Computed values

When a neutral indium-on-tellurium antisite in In2CTe in R3m, rhombohedral (-1% biaxial strain in the (0001) plane of the ordered structure, 28-atom supercell, referenced to the pure elements) is calculated with r2SCAN (remark: doubtful: it includes the strain energy of another functional's geometry), the formation enthalpy is 1.65 eV.
We ran MACE-MPA-0 (machine-learned potential) on a neutral Sn vacancy (6-fold site) in Pt2Sn3 in P63/mmc (30-atom cell, Pt-rich) and found that its formation enthalpy is 0.54 eV.
We ran r2SCAN on a neutral aluminum-on-phosphorus antisite (site 7 of 8) in ordered In0.375Al0.625P in Cm, monoclinic (32-atom supercell, referenced to the pure elements) (remark: doubtful: it includes the strain energy of another functional's geometry) and found that its formation enthalpy is 4.03 eV.
When a neutral tungsten vacancy defect in tungsten germanide (WGe2) in I4/mmm, tetragonal (27-atom cell, W-rich growth conditions) is calculated with LDA (remark: doubtful: it includes the strain energy of another functional's geometry), the formation enthalpy is 1.50 eV.
When a neutral tantalum vacancy defect in TaWS2Se2 in P3m1, trigonal (24-atom supercell, referenced to the pure elements) is calculated with LDA (remark: doubtful: it includes the strain energy of another functional's geometry), the formation enthalpy is 4.61 eV.
When a neutral gallium vacancy defect in CuAu-type In0.5Ga0.5As (32-atom supercell, referenced to the pure elements) is calculated with MACE-MPA-0 (machine-learned potential), the formation enthalpy is 1.97 eV.
We ran SevenNet-l3i5 (machine-learned potential) on a neutral sulfur-on-tantalum antisite in a sheet of zirconium tantalum sulfide (ZrTaS4) (36-atom supercell, referenced to the pure elements) and found that its formation enthalpy is 4.38 eV.
We ran SevenNet-0 (machine-learned potential) on a neutral germanium vacancy defect in SnSi3CGe3 in R3m, rhombohedral (32-atom supercell, referenced to the pure elements) and found that its formation enthalpy is 0.73 eV.
When a neutral Sn vacancy (site 2 of 2) in MgCdSn2O6 in R3 (40-atom cell, from the pure elements) is calculated with PBE+D3 (remark: doubtful: it includes the strain energy of another functional's geometry), the formation enthalpy is 10.57 eV.
When a neutral titanium-on-niobium antisite in titanium niobium oxide (TiNbO4) in P-421m, tetragonal (24-atom supercell, referenced to the pure elements) is calculated with LDA (remark: doubtful), the formation enthalpy is -1.50 eV.
When a neutral silicon-on-tin antisite in Sn2SiGeO8 in Immm, orthorhombic (24-atom supercell, referenced to the pure elements) is calculated with PBEsol, the formation enthalpy is -2.14 eV.
When a neutral silicon vacancy defect (site 6 of 6) in Si6CGe5 in P3m1, trigonal (36-atom supercell, referenced to the pure elements) is calculated with LDA (remark: doubtful: it includes the strain energy of another functional's geometry), the formation enthalpy is 3.23 eV.
When a neutral selenium vacancy defect (site 5 of 5) in Cd6Se5Te in P1, triclinic (24-atom supercell, referenced to the pure elements) is calculated with PBEsol, the formation enthalpy is 2.74 eV.
When a neutral nitrogen vacancy defect in BaC2N2S2 in C2/c, monoclinic (28-atom supercell, referenced to the pure elements) is calculated with PET-OMat-S (machine-learned potential), the formation enthalpy is 3.30 eV.
We ran BLYP on a neutral Sc vacancy (site 2 of 2) in YSc2Al2N5 in R3m (40-atom cell, from the pure elements) (remark: doubtful: it includes the strain energy of another functional's geometry) and found that its formation enthalpy is 8.58 eV.
When a neutral Bi-on-Sn antisite in Cu2SnBi in P-6m2 (32-atom cell, from the pure elements) is calculated with PBE (remark: doubtful: it includes the strain energy of another functional's geometry), the formation enthalpy is 0.35 eV.
We ran PBE on a neutral oxygen vacancy defect (3-fold site) in copper iron hafnium oxide (CuFeHf2O6) in R3, rhombohedral (40-atom supercell, referenced to the pure elements) and found that its formation enthalpy is 4.39 eV.
When a neutral magnesium vacancy defect (6-fold site) in magnesium phosphide (Mg3P2) in P-3m1, trigonal (30-atom cell, Mg-rich growth conditions) is calculated with r2SCAN (remark: doubtful), the formation enthalpy is 3.69 eV.
We ran MACE-MPA-0 (machine-learned potential) on a neutral Co vacancy (next to 6 Co, 1 Ge and 6 Si) in Co4GeSi3 in R3 (32-atom cell, from the pure elements) and found that its formation enthalpy is 1.48 eV.
We ran rVV10 on a neutral tungsten vacancy defect in niobium tungsten selenide (NbWSe4) in P-6m2, hexagonal (24-atom supercell, referenced to the pure elements) and found that its formation enthalpy is 3.92 eV.
When the neutral tungsten self-interstitial in WSeTe in P-6m2, hexagonal (24-atom supercell, referenced to the pure elements) is calculated with PET-OMat-S (machine-learned potential) (remark: doubtful: it includes the strain energy of another functional's geometry), the formation enthalpy is 4.63 eV.
When the neutral magnesium self-interstitial in ordered Mg0.25Cd0.75S in Amm2, orthorhombic (32-atom supercell, referenced to the pure elements) is calculated with PBE, the formation enthalpy is 1.53 eV.
We ran CHGNet 0.3.0 (machine-learned potential) on the neutral aluminum self-interstitial in hcp Al (72-atom supercell, referenced to the pure elements) and found that its formation enthalpy is 0.93 eV.
We ran SevenNet-0 (machine-learned potential) on the neutral silicon self-interstitial in cobalt platinum silicide (CoPt3Si4) in Pm, monoclinic (32-atom supercell, referenced to the pure elements) and found that its formation enthalpy is 1.78 eV.